First-principles data

Q: What does r2SCAN give for Tb3AlC (Pm-3m) (remark: metallic, and in good metals electrons carry most of the heat)?
A: The bulk/shear modulus ratio is 1.25, the longitudinal elastic wave velocity (vl) is 4.82 km s⁻¹, the transverse sound velocity is 3.00 km s⁻¹, the average sound velocity is 3.31 km s⁻¹, the Debye temperature is 343 K and the minimum phonon thermal conductivity is 0.73 W/mK.

Task: estimate the r2SCAN+U result for CsNi2F6 (Fd-3m) (remark: metallic, and in good metals electrons carry most of the heat).
Answer: bulk/shear modulus ratio 2.06, longitudinal elastic wave velocity (vl) 4.96 km s⁻¹, transverse sound velocity 2.70 km s⁻¹, average sound velocity 3.01 km s⁻¹, Debye temperature 367 K and minimum phonon thermal conductivity 0.97 W/mK

Q: What does r2SCAN give for V4W3 (I4/mmm) (remark: metallic, and in good metals electrons carry most of the heat)?
A: The bulk/shear modulus ratio is 5.24, the longitudinal elastic wave velocity (vl) is 4.94 km s⁻¹, the transverse sound velocity is 1.93 km s⁻¹, the average sound velocity is 2.19 km s⁻¹, the Debye temperature is 268 K and the minimum phonon thermal conductivity is 0.83 W/mK.

Task: estimate the r2SCAN+rVV10 result for C10H15N5O2 (P-1).
Answer: bulk/shear modulus ratio 2.03, longitudinal elastic wave velocity (vl) 3.78 km s⁻¹, transverse sound velocity 2.06 km s⁻¹, average sound velocity 2.30 km s⁻¹, Debye temperature 335 K and minimum phonon thermal conductivity 1.1 W/mK

Q: What does r2SCAN give for MnNi2Ga3 (P4/mmm) (remark: metallic, and in good metals electrons carry most of the heat)?
A: The bulk/shear modulus ratio is 2.44, the longitudinal elastic wave velocity (vl) is 5.04 km s⁻¹, the transverse sound velocity is 2.60 km s⁻¹, the average sound velocity is 2.91 km s⁻¹, the Debye temperature is 372 K and the minimum phonon thermal conductivity is 1.1 W/mK.

Task: estimate the r2SCAN result for Y6P3SeS2 (C2/m) (remark: metallic, and in good metals electrons carry most of the heat).
Answer: bulk/shear modulus ratio 1.49, longitudinal elastic wave velocity (vl) 6.01 km s⁻¹, transverse sound velocity 3.57 km s⁻¹, average sound velocity 3.96 km s⁻¹, Debye temperature 417 K and minimum phonon thermal conductivity 0.92 W/mK

Task: estimate the r2SCAN+U result for Li2VF5 (C2/c).
Answer: bulk/shear modulus ratio 2.02, longitudinal elastic wave velocity (vl) 5.61 km s⁻¹, transverse sound velocity 3.06 km s⁻¹, average sound velocity 3.42 km s⁻¹, Debye temperature 466 K and minimum phonon thermal conductivity 1.4 W/mK

Task: estimate the r2SCAN+U result for RbVBP2O8(OH) (P21/c).
Answer: bulk/shear modulus ratio 1.50, longitudinal elastic wave velocity (vl) 5.23 km s⁻¹, transverse sound velocity 3.11 km s⁻¹, average sound velocity 3.44 km s⁻¹, Debye temperature 442 K and minimum phonon thermal conductivity 1.2 W/mK

Task: estimate the r2SCAN result for Zr2Rh3Al (P63/mmc) (remark: metallic, and in good metals electrons carry most of the heat).
Answer: bulk/shear modulus ratio 3.01, longitudinal elastic wave velocity (vl) 5.51 km s⁻¹, transverse sound velocity 2.65 km s⁻¹, average sound velocity 2.98 km s⁻¹, Debye temperature 349 K and minimum phonon thermal conductivity 0.94 W/mK

Q: What does r2SCAN+U give for BaTb2NiO5 (Immm)?
A: The bulk/shear modulus ratio is 1.93, the longitudinal elastic wave velocity (vl) is 5.57 km s⁻¹, the transverse sound velocity is 3.09 km s⁻¹, the average sound velocity is 3.44 km s⁻¹, the Debye temperature is 427 K and the minimum phonon thermal conductivity is 1.1 W/mK.

Q: What does r2SCAN give for La4MgZn3 (Pmmm) (remark: metallic, and in good metals electrons carry most of the heat)?
A: The bulk/shear modulus ratio is 1.83, the longitudinal elastic wave velocity (vl) is 3.62 km s⁻¹, the transverse sound velocity is 2.04 km s⁻¹, the average sound velocity is 2.27 km s⁻¹, the Debye temperature is 224 K and the minimum phonon thermal conductivity is 0.47 W/mK.

Q: What does r2SCAN give for Zr2Fe2GeSiC (Cm) (remark: metallic, and in good metals electrons carry most of the heat)?
A: The bulk/shear modulus ratio is 1.72, the longitudinal elastic wave velocity (vl) is 6.53 km s⁻¹, the transverse sound velocity is 3.74 km s⁻¹, the average sound velocity is 4.16 km s⁻¹, the Debye temperature is 509 K and the minimum phonon thermal conductivity is 1.3 W/mK.